W(110) (clean surface), HfCl4 adsorbed on a full inhibitor layer of (dimethylamino)dimethyl(3,3,3-trifluoropropyl)silane (bound by SiMe2(C2H4CF3)(NMe2) → SiC6H13NF3* + CH3*; 1.3 per nm²), less one molecule per cell,, in-plane cell area 1.48 nm², pressure of the gas 10 Pa
functional: transition-state theory on optB88-vdW//r2SCAN+rVV10
remark: not checked against measurements; with estimated vibrations
log10 of the fractional coverage of physisorbed or chemisorbed intact molecules in equilibrium with the gas at 250 °C, not counting reactions: 0.0

(0001)-oriented 4H-SiC whose topmost Si atoms each carry one OH, tricarbonyl(2,3-dimethylbutadiene)ruthenium adsorbed, in-plane cell area 0.98 nm², pressure of the gas 10 Pa
functional: transition-state theory on rev-vdW-DF2//r2SCAN+rVV10
remark: not checked against measurements; on the hexagonally stacked one of this polytype's two terraces
log10 of the fractional coverage of physisorbed or chemisorbed intact molecules in equilibrium with the gas at 250 °C, not counting reactions: -10.1

amorphous InGaZnO4 surface with an OH density of 6.9 nm⁻², RuO4 adsorbed, in-plane cell area 1.16 nm², pressure of the gas 10 Pa
functional: transition-state theory on HSE06-D3(BJ)//r2SCAN+rVV10
remark: not checked against measurements; one patch of a glass that a learned potential made; the slab has a lower form
log10 of the fractional coverage of physisorbed or chemisorbed intact molecules in equilibrium with the gas at 250 °C, not counting reactions: -5.7

amorphous HfO2 surface with an OH density of 6.7 nm⁻², bis(ethylbenzene)molybdenum adsorbed, in-plane cell area 1.19 nm², pressure of the gas 10 Pa
functional: transition-state theory on ωB97M-V//r2SCAN+rVV10
remark: not checked against measurements; crowded by its periodic images; one patch of a glass that a learned potential made
log10 of the fractional coverage of physisorbed or chemisorbed intact molecules in equilibrium with the gas at 250 °C, not counting reactions: -0.3

distorted cubic TaN(100), bare, MoCl5 adsorbed, in-plane cell area 1.54 nm², pressure of the gas 10 Pa
functional: transition-state theory on optB88-vdW//r2SCAN+rVV10
remark: not checked against measurements; a structure isn't fully relaxed; includes a rearrangement of the surface; its electronic state is in doubt; the ideal slab's distortion is peculiar to this cell
log10 of the fractional coverage of physisorbed or chemisorbed intact molecules in equilibrium with the gas at 250 °C, not counting reactions: 0.0

amorphous WO3 with 4.1 OH per nm² (a model of tungsten's native oxide), carrying the product of O-H* + RuCp2 → O-Ru(C5H5)* + CpH, H2 adsorbed, in-plane cell area 1.46 nm², pressure of the gas 10 Pa
functional: transition-state theory on rev-vdW-DF2//r2SCAN+rVV10
remark: not checked against measurements; one patch of a glass that a learned potential made; the precursor's own reaction is doubtful
log10 of the fractional coverage of physisorbed or chemisorbed intact molecules in equilibrium with the gas at 250 °C, not counting reactions: -7.0

pristine (100) surface of TiN, bis(ethylcyclopentadienyl)ruthenium adsorbed on a full inhibitor layer of octylphosphonic acid (bound by OctPO3H2 → PC8H18O3* + ½ H2; 5.0 per nm²), less one molecule per cell,, in-plane cell area 1.78 nm², pressure of the gas 10 Pa
functional: transition-state theory on r2SCAN+rVV10
remark: not checked against measurements; its electronic state is in doubt; with estimated vibrations
log10 of the fractional coverage of physisorbed or chemisorbed intact molecules in equilibrium with the gas at 250 °C, not counting reactions: -9.5

amorphous Si3N4, surface groups: 4.3 NH2/nm² + 4.3 NH/nm², bis(ethylcyclopentadienyl)ruthenium adsorbed on a full inhibitor layer of phenol (bound by phenol → C6H5O* + H*; 1.7 per nm²), less one molecule per cell,, in-plane cell area 1.16 nm², pressure of the gas 10 Pa
functional: transition-state theory on ωB97M-V//r2SCAN+rVV10
remark: not checked against measurements; one patch of a glass that a learned potential made; the slab has a lower form; with estimated vibrations
log10 of the fractional coverage of physisorbed or chemisorbed intact molecules in equilibrium with the gas at 250 °C, not counting reactions: -2.1

amorphous MoO3 with 4.1 OH per nm² (a model of molybdenum's native oxide), bis(ethylcyclopentadienyl)ruthenium adsorbed on a full inhibitor layer of acetic acid (bound by AcOH + OH* → C2H3O2* + H2O; 4.1 per nm²), 1.46 nm² cell, gas at 10 Pa
functional: transition-state theory on r2SCAN+rVV10
remark: not checked against measurements; a structure isn't fully relaxed; its electronic state is in doubt; one patch of a glass that a learned potential made; the reference layer relaxed to a lower form; with estimated vibrations
log10 of the fractional coverage of physisorbed or chemisorbed intact molecules in equilibrium with the gas at 250 °C, not counting reactions: -8.5

AlN(0001), with NH2 on three in four of the top Al atoms and NH3 on the rest, carrying the product of N-H* + MoCp2H2 → N-MoH2(C5H5)* + CpH, H2 adsorbed, in-plane cell area 1.00 nm², pressure of the gas 10 Pa
functional: transition-state theory on r2SCAN+rVV10
remark: not checked against measurements; the polar slab has an unscreened field; the precursor's own reaction is doubtful
log10 of the fractional coverage of physisorbed or chemisorbed intact molecules in equilibrium with the gas at 250 °C, not counting reactions: -7.8

Mo(110) (clean surface), dicarbonyl(methylcyclopentadienyl)(nitrosyl)molybdenum adsorbed on a full inhibitor layer of aniline (bound by aniline → C6H6N* + ½ H2; 2.6 per nm²), in-plane cell area 1.54 nm², pressure of the gas 10 Pa
functional: transition-state theory on r2SCAN+rVV10
remark: not checked against measurements; with estimated vibrations
log10 of the fractional coverage of physisorbed or chemisorbed intact molecules in equilibrium with the gas at 250 °C, not counting reactions: -7.6

bare Ru(0001), bis(ethylcyclopentadienyl)ruthenium adsorbed on a full inhibitor layer of imidazole (bound by imidazole → C3H3N2* + ½ H2; 4.4 per nm²), 1.57 nm² cell, gas at 10 Pa
functional: transition-state theory on optB88-vdW//r2SCAN+rVV10
remark: not checked against measurements; with estimated vibrations
log10 of the fractional coverage of physisorbed or chemisorbed intact molecules in equilibrium with the gas at 250 °C, not counting reactions: -6.0

Cu(111) (clean surface), tricarbonyl(trimethylenemethane)ruthenium adsorbed on a full inhibitor layer of 1-hexene (bound by BuCHCH2 → C6H11* + ½ H2; 2.7 per nm²), less one molecule per cell,, in-plane cell area 1.48 nm², pressure of the gas 10 Pa
functional: transition-state theory on r2SCAN+rVV10
remark: not checked against measurements; the inhibitors move aside, over an unknown barrier; with estimated vibrations
log10 of the fractional coverage of physisorbed or chemisorbed intact molecules in equilibrium with the gas at 250 °C, not counting reactions: -3.5

SiOCH, modeled as methylated amorphous SiO2 with 2.8 Si-CH3 and 1.4 OH per nm², TiI4 adsorbed on a full inhibitor layer of (dimethylamino)trimethylsilane (bound by SiMe3(NMe2) + H* → SiC3H9* + C2H7N; 0.7 per nm²), in-plane cell area 1.45 nm², pressure of the gas 10 Pa
functional: transition-state theory on HSE06-D3(BJ)//r2SCAN+rVV10
remark: not checked against measurements; one patch of a glass that a learned potential made; the slab may have a lower form; with estimated vibrations
log10 of the fractional coverage of physisorbed or chemisorbed intact molecules in equilibrium with the gas at 400 °C, not counting reactions: -7.3

w-CoO(0001) with a bridging OH density of 5.7 × 10¹⁴ cm⁻² (Co native oxide model), tricarbonyl(trimethylenemethane)ruthenium adsorbed on a full inhibitor layer of 3-hexyne (bound by hexyne + H* → C6H11*; 2.8 per nm²), less one molecule per cell,, in-plane cell area 1.40 nm², pressure of the gas 10 Pa
functional: transition-state theory on r2SCAN+rVV10
remark: not checked against measurements; with estimated vibrations
log10 of the fractional coverage of physisorbed or chemisorbed intact molecules in equilibrium with the gas at 250 °C, not counting reactions: -7.7

Rh(111) (clean surface), tetrakis(dimethylamido)hafnium adsorbed on a full inhibitor layer of butanethiol (bound by BuSH → C4H9S* + ½ H2; 7.0 per nm²), less one molecule per cell,, in-plane cell area 0.99 nm², pressure of the gas 10 Pa
functional: transition-state theory on rev-vdW-DF2//r2SCAN+rVV10
remark: not checked against measurements; its electronic state is in doubt; r2SCAN+rVV10's magnetism here may be an artefact; the reference layer relaxed to a lower form; with estimated vibrations
log10 of the fractional coverage of physisorbed or chemisorbed intact molecules in equilibrium with the gas at 250 °C, not counting reactions: -10.5